Computed values

Nb3MnRu4 (#47)
functional: r2SCAN
formation energy: -0.31 eV/atom